{"compound": "Al2Sr3O6", "space_group": "I4/mmm", "method": "LDA", "directional harmonic mean hole mass ⟨1/m_h*⟩⁻¹ [m_e]": 1.054}
{"compound": "Au6Ga", "space_group": "R-3", "system": "at 5 GPa", "method": "PET-MAD-S 1.6 (machine-learned potential)", "atomic volume [A^3/atom]": 17}
{"compound": "ScLa2Te", "space_group": "R-3m", "method": "PBEsol", "lowest optical phonon frequency at Γ (imaginary shown as negative) [cm-1]": 77.65}
{"compound": "Mg6Pb2Se4Te3S", "space_group": "Fmm2", "system": "under biaxial strain of -3% in the (001) plane", "method": "r2SCAN", "electron effective mass m* [m_e]": 0.44}
{"compound": "Ba2NiZn3Si2", "space_group": "P3m1", "method": "PBEsol+DMFT", "largest persistent d-electron local moment in the paramagnet [μB]": 0.055, "largest instantaneous d-shell moment m_inst [μB]": 0.906, "quasiparticle mass renormalisation": 1.044}
{"compound": "Al2Mo3", "space_group": "P4/mbm", "method": "HSE06", "theoretical bandgap energy [eV]": 0.0}
{"compound": "V2CuO6", "space_group": "P-1", "system": "under uniaxial strain of +1% in the [001] direction", "method": "HSE06", "remark": "doubtful", "directional harmonic mean hole mass ⟨1/m_h*⟩⁻¹ [m_e]": 2.620}
{"compound": "Pb3HgS2Se2", "space_group": "R3m", "method": "PET-MAD-S 1.6 (machine-learned potential)", "lowest optical phonon frequency at Γ (imaginary shown as negative) [cm-1]": 29.68}
{"compound": "NiBaSi", "space_group": "P2_13", "system": "keeping the BaPdSi lattice", "method": "r2SCAN", "average nearest-neighbor distance [Å]": 2.568, "average distance from the Ni site to its 3 nearest neighbors [Å]": 2.390}
{"compound": "Ni5Pt4", "space_group": "I4/m", "method": "r2SCAN", "atomic volume [A^3/atom]": 13}
{"compound": "SnCuAgY", "space_group": "F-43m", "method": "r2SCAN", "ρ_calc [g cm⁻³]": 7.996, "average nearest-neighbor distance [Å]": 2.946, "cell parameter a [Å]": 6.803, "average distance from the Sn site to its 8 nearest neighbors [Å]": 2.946}
{"compound": "TaHfGe", "space_group": "P4/nmm", "method": "r2SCAN", "cell parameter a [Å]": 3.828, "c-axis length [Å]": 7.446, "ρ_calc [g cm⁻³]": 13.15, "average nearest-neighbor distance [Å]": 2.742}